First-principles data

We ran LAK on r²SCAN geometries on an O atom (bonded to 3 In; 3.06 Å from the defect) at an O vacancy holding one H (charge -1; as H on metal; the missing O was bonded to 3 In and 1 Zn; nearest metals Zn at 1.6 Å, In at 2.1 Å, In at 2.2 Å, In at 3.6 Å and In at 3.7 Å) in amorphous 4:1:1 indium-gallium-zinc oxide (remark: such values missed their lab check; a learned potential made the glass; it may ionize in a larger cell; metals trap two of the electrons, and in HSE06 such forms are almost never as stable as charge +1; includes a lasting rearrangement of the glass) and found that its quadrupole coupling C_Q of ¹⁷O is 4.64 MHz. When an O atom (bonded to 1 In and 3 Zn; 3.22 Å from the defect) at interstitial H (charge +1; as a hydroxyl; nearest metals In at 2.6 Å, In at 2.7 Å, In at 2.7 Å, Zn at 2.7 Å and Zn at 3.6 Å) in reduced-density amorphous InGaZnO4 (ρ = 5.24 g cm⁻³) is calculated with LAK on r²SCAN geometries (remark: such values missed their lab check; a learned potential made the glass; the sign means little, as η is near 1), the quadrupole coupling C_Q of ¹⁷O is 1.22 MHz. We ran r²SCAN on r²SCAN+rVV10 geometries on reacted O2 (split into 2 × O (on Al and Ru)) on bare, unpassivated (110) RuAl (1.00 nm⁻² coverage) (remark: other products may be lower) and found that its work function with the adsorbate is 5.00 eV. We ran PBEsol on HSE06 geometries on the (C(i) + C(i)) complex in Si (silicon) (charge -1, spin 1/2, about Cs symmetry, nucleus: Si with 4 Si at 2.32 to 2.36 Å, 3.14 Å from the atom with the most spin, mean of 2 alike) and found that its net spin on the atom (in its Voronoi cell) is 0.030 electrons. When the bond-breaking step that turns adsorbed CH2OH into adsorbed CHOH plus hydrogen adatom on Al/Co-terminated CoAl(110) is calculated with rev-vdW-DF2, the C-H distance in the transition state (breaking bond) is 1.61 Å, the magnitude of the transition state's imaginary frequency (rigid slab) is 695 cm-1, the net Bader charge on the adsorbate in the transition state is -0.74 e and the zero-point correction to the forward barrier is -0.11 eV. When Al3Ta(110)-Al surface carrying an atomic H adlayer (in-plane cell area 1.4 nm²) is calculated with r²SCAN+rVV10//rev-vdW-DF2 (remark: not checked against measurements; the surface itself rearranges), the mean formation energy per adsorbate (15.1 per nm², against H2(g)) is -0.15 eV, the mean formation energy per adsorbate (17.2 per nm², against H2(g)) is -0.13 eV and the mean formation energy per adsorbate (23.7 per nm², against H2(g)) is -0.03 eV. We ran HSE06-D3//r²SCAN+rVV10 on SiF4 on non-crystalline Al2O3 with 7.2 F per nm² (coverage 0.90 per nm², reacted: split into SiF3 (on Al, F and O) and F (on Al), 1 Si-F bond opened) (remark: not checked against measurements; one small patch, and a learned potential made the glass; the surface is metastable, as it has a lower form; other products may be lower) and found that its reactive adsorption energy from the gas (negative if exothermic) is -1.41 eV. When an isolated pair of neutral Sc and Tc atoms (lowest electronic state found, relative to the separate atoms) is calculated with scalar-relativistic r²SCAN (remark: not checked against measurements; r2SCAN's free Tc atom has a configuration that isn't the lowest in CCSD(T)), the interaction energy (0.9 Å apart) is 174.3 eV, the interaction energy (1 Å apart) is 103.1 eV, the interaction energy (1.1 Å apart) is 61.18 eV, the interaction energy (1.2 Å apart) is 35.55 eV, the interaction energy (1.3 Å apart) is 19.54 eV and the interaction energy (1.4 Å apart) is 9.624 eV. When an O atom (bonded to 3 In; to 4 In without the defect; 1.56 Å from the defect) at interstitial H (charge +1; as a hydroxyl; nearest metals Ga at 2.5 Å, In at 2.6 Å, In at 2.6 Å, Zn at 2.8 Å and In at 2.9 Å) in amorphous 2:1:1 indium-gallium-zinc oxide is calculated with HSE06 on r²SCAN geometries (remark: such values missed their lab check; a learned potential made the glass), the quadrupole coupling C_Q of ¹⁷O is 3.23 MHz. When the reaction H* + H* → H2(g) (recombinative desorption) at two bonded surface atoms (Ga-H and N-H) on otherwise adsorbate-free In0.25Ga0.75N(10-10) surface (A = 1.39 nm² per surface cell) is calculated with transition-state theory on RPBE//r²SCAN+rVV10 (remark: r2SCAN+rVV10 missed its lab check on barriers; one random arrangement of the alloy), the log10 of the rate constant of crossing the barrier in s⁻¹ (700 °C) is 1.8, the log10 of the rate constant of crossing the barrier in s⁻¹ (900 °C) is 3.8 and the log10 of the rate constant of crossing the barrier in s⁻¹ (1100 °C) is 5.2. We ran harmonic transition-state theory on r²SCAN+rVV10//rev-vdW-DF2 on the formation of Ta(HBr)(NH)* from Ta(NH2)Br* on the N-terminated (10-11) facet of ε-phase TaN (remark: the same calculation in rev-vdW-DF2 missed its lab check on barriers; only an estimate, as no saddle converged) and found that its log10 of the forward rate constant in s⁻¹ (200 °C) is -14.8, its log10 of the forward rate constant in s⁻¹ (300 °C) is -9.7, its log10 of the forward rate constant in s⁻¹ (400 °C) is -6.1 and its log10 of the backward rate constant in s⁻¹ (300 °C) is 8.7. We ran r²SCAN on SiC (space group F-43m) (in shear on (111) along [-1-12], other stresses relaxed) and found that its distance between the Si-C neighbours that the load stretches most (at 0% shear strain) is 1.886 Å, its distance between the Si-C neighbours that the load stretches most (at 1.4% shear strain) is 1.886 Å, its distance between the Si-C neighbours that the load stretches most (at 3.5% shear strain) is 1.887 Å, its distance between the Si-C neighbours that the load stretches most (at 7% shear strain) is 1.891 Å, its distance between the Si-C neighbours that the load stretches most (at 10.5% shear strain) is 1.897 Å and its distance between the Si-C neighbours that the load stretches most (at 14% shear strain) is 1.908 Å. We ran harmonic transition-state theory on RPBE//rev-vdW-DF2 on the reaction CpH* → (Cp)* + H* on Al/Ni-terminated NiAl(110) precovered with 6.4 Al(CH3) per nm² (in-plane cell area 0.94 nm²) (remark: the layer rearranges into a higher form than its reference, and a lower one may exist) and found that its log10 of the backward rate constant in s⁻¹ (300 °C, per site at unit coverages) is -13.9 and its log10 of the reaction probability per collision from the gas (300 °C, if the layer doesn't block it) is -40.5. When the gas-phase ion-pair formation e⁻ + Ta(NtBu)H → TaH⁻ + NtBu⁺ (rearranged) + e⁻ is calculated with CCSD(T)//ωB97X-D3(BJ) (remark: not checked against measurements; a ground state's spin is unsure; lacks the spin-orbit correction), the thermochemical threshold energy at 0 K is 11.55 eV. We ran ωB97M-V//r²SCAN+rVV10 on the etch step CH2F2(g) → CH2F (on 1 Hf and 1 O) + F (on 1 Hf) (CH2F2 breaking its C-F bond) on bare amorphous HfO2 (1.19 nm² cell) (remark: not checked against measurements; one patch of a glass that a learned potential made) and found that its activation barrier (from the adsorbed state) is 0.79 eV, its transition-state energy (relative to the separated reactants) is -0.19 eV and its reverse barrier is 2.91 eV. We ran HISS on H_O (one H on an O site) in amorphous Ga2O3 (remark: a learned potential made the glass; not checked against measurements) and found that its standard deviation over sites of the transition level (+1/-1) is 0.33 eV and its standard deviation over sites of the transition level (+1/-1, after any downhill hop at each charge) is 0.29 eV.